- TiNbO4(100) surface [Pmma, no. 51], 5.8 Å film: DFT (PBEsol) net magnetic moment μ 0.0 μB/atom